According to r2SCAN meta-GGA, KRh2B2 [I4/mmm, No. 139] has an electron-phonon resistivity at 300 K of 20.9 μΩ cm.

According to DFT (PBEsol), Ti4GaC3 [R-3m] has an electron-phonon resistivity at 300 K of 17.2 μΩ cm.

According to DFT (PBEsol), TcRhGa2 [Fm-3m, No. 225] has an electron-phonon resistivity at 300 K of 22.5 μΩ cm.

According to DFT (PBEsol), CeCoSi2 [Cmcm, No. 63] has an electron-phonon resistivity at 300 K of 33.1 μΩ cm.

According to r2SCAN meta-GGA, ThIrSi2 [Cmcm, No. 63] has an electron-phonon resistivity at 300 K of 23.4 μΩ cm.

At the DFT (PBEsol) level, Ti7C [R3m, No. 160] shows an electron-phonon resistivity at 300 K of 69.6 μΩ cm.

At the DFT (PBEsol) level, TiPd3 [I4/mmm, No. 139] shows an electron-phonon resistivity at 300 K of 11.2 μΩ cm.

According to r2SCAN meta-GGA, Ti2ZnB2 [Cmmm, No. 65] has an electron-phonon resistivity at 300 K of 14.7 μΩ cm.

At the r2SCAN meta-GGA level, MgPd2Cu [Fm-3m] shows an electron-phonon resistivity at 300 K of 3.3 μΩ cm.

According to r2SCAN meta-GGA, SrIn2 [P6_3/mmc, No. 194] has an electron-phonon resistivity at 300 K of 43.0 μΩ cm.

According to r2SCAN meta-GGA, HfGa2 [Imma, No. 74] has an electron-phonon resistivity at 300 K of 23.0 μΩ cm.

At the DFT (PBEsol) level, CaLu2BiPo2 [P-3m1] shows an electron-phonon resistivity at 300 K of 30.6 μΩ cm.

According to r2SCAN meta-GGA, BaZn2GeSi [I4mm, No. 107] has an electron-phonon resistivity at 300 K of 29.7 μΩ cm.

According to r2SCAN meta-GGA, SrGaSn [P6_3mc, No. 186] has an electron-phonon resistivity at 300 K of 43.0 μΩ cm.

According to DFT (PBEsol), Li4ZnAl [P3m1, No. 156] has an electron-phonon resistivity at 300 K of 14.1 μΩ cm.

According to DFT (PBEsol), RbThAu4 [P6/mmm, No. 191] has an electron-phonon resistivity at 300 K of 18.5 μΩ cm.

According to DFT (PBEsol), RbLa3Te4 [R-3m] has an electron-phonon resistivity at 300 K of 77.1 μΩ cm.

At the r2SCAN meta-GGA level, CsCl-type LuHg [Pm-3m, No. 221] shows an electron-phonon resistivity at 300 K of 20.2 μΩ cm.

According to DFT (PBEsol), YPt2Be2C [I4/mmm, No. 139] has an electron-phonon resistivity at 300 K of 10.0 μΩ cm.

At the DFT (PBEsol) level, NaTi3N4 [R-3m] shows an electron-phonon resistivity at 300 K of 209.3 μΩ cm.

According to r2SCAN meta-GGA, La4P3Se [Pm-3m] has an electron-phonon resistivity at 300 K of 26.1 μΩ cm.

According to DFT (PBEsol), Pd4AgInSi [P4/mmm, No. 123] has an electron-phonon resistivity at 300 K of 9.1 μΩ cm.

At the DFT (PBEsol) level, ZrSiSe (zirconium silicon selenide) [P4/nmm, No. 129] shows an electron-phonon resistivity at 300 K of 20.2 μΩ cm.

According to DFT (PBEsol), inverse perovskite Sc3InN has an electron-phonon resistivity at 300 K of 19.5 μΩ cm.

According to DFT (PBEsol), BaSi [Cmcm] has an electron-phonon resistivity at 300 K of 61.4 μΩ cm.

At the r2SCAN meta-GGA level, ZrTi3As2 [I4mm] shows an electron-phonon resistivity at 300 K of 34.7 μΩ cm.

At the DFT (PBEsol) level, ZrBeSi [P63/mmc] shows an electron-phonon resistivity at 300 K of 14.8 μΩ cm.

According to r2SCAN meta-GGA, SrMg2Zn2 [I4/mmm] has an electron-phonon resistivity at 300 K of 10.4 μΩ cm.

According to DFT (PBEsol), Sc2Ti2ON3 [R-3m, No. 166] has an electron-phonon resistivity at 300 K of 21.8 μΩ cm.

According to DFT (PBEsol), ScTaOs2 [Fm-3m] has an electron-phonon resistivity at 300 K of 4.8 μΩ cm.

According to DFT (PBEsol), WCoP2 [P6_3/mmc, No. 194] has an electron-phonon resistivity at 300 K of 25.6 μΩ cm.

At the DFT (PBEsol) level, CsCl-type TiRu shows an electron-phonon resistivity at 300 K of 5.0 μΩ cm.